First-principles data

Compound & Space group & Case & Method & Remark & Result \\
\hline
Ba$_{5}$AsP$_{7}$ & Cm & - & DFT-LDA & doubtful: it includes the strain energy of another functional's geometry & heat of formation -0.89 eV/atom \\
RbMg4P2As & P4/mmm & - & MN15-L & doubtful & harmonic average of the effective mass of holes over crystal directions 0.999 m0 \\
RuVNb & I4mm & - & PET-MAD-S 1.6 (machine-learned potential) & without LO-TO splitting & highest-frequency Γ mode without LO–TO splitting 323 cm-1 \\
Al$_{6}$Si$_{5}$ & R-3c & - & r²SCAN+rVV10 & - & harmonic average of the effective mass of holes over crystal directions 0.362 m0 \\
Sn$_{4}$SiGe$_{3}$ & R3m & - & optB88-vdW & - & volume 29.8 Å3/atom \\
Na$_{2}$PH & I4mm & - & PET-OMAD-S (machine-learned potential) & - & heat of formation -0.33 eV/atom \\
Pd$_{3}$Pt$_{3}$Ge$_{2}$Si & P-6 & - & GGA-PBEsol & without LO-TO splitting & highest-frequency Γ mode without LO–TO splitting 367 cm-1 \\
PtCo$_{2}$Fe & P4/mmm & - & mBEEF & - & volume 12.3 Å3/atom \\
TiTa2 & I4/mmm & - & N12 & - & volume 17.3 Å3/atom \\
ε-SnCu$_{3}$ & Pmmn & under biaxial strain of -0.8% in the (001) plane & GGA-PBEsol & without LO-TO splitting & highest-frequency Γ mode without LO–TO splitting 230 cm-1 \\
GaCuPt$_{2}$ & P4/mmm & - & DFT-LDA & - & volume 13.5 Å3/atom \\
TaLaSr$_{2}$O$_{6}$ & C2/m & - & HSE06 hybrid DFT & - & calculated smallest valence-to-conduction band gap at the same k-point 5.455 eV; harmonic average of the effective mass of holes over crystal directions 2.937 m0 \\
PtSnTiSe$_{6}$ & Cm & - & HSE06+D3(BJ) & - & volume 21.6 Å3/atom \\
Sc6Au4AlIn & I4/mmm & - & DFT-LDA & - & mean density of states in a window of roughly ±0.4 eV centred on E$_{F}$ 0.806 states/eV per atom \\
CaCsCO$_{3}$F & P-6m2 & - & GGA-PBEsol & - & elastic tensor component C$_{33}$ 87.04 GPa; elastic tensor component C$_{44}$ 17.74 GPa; Hill-averaged Poisson ratio 0.328; longitudinal sound velocity v$_{l}$ (polycrystalline) 4.633 km s⁻¹; S-wave velocity of the polycrystalline material 2.343 km s⁻¹; Debye temperature from elastic constants 311.3 K \\
Ir2B3 & P63/mmc & - & DFT-LDA & - & volume 9.9 Å3/atom \\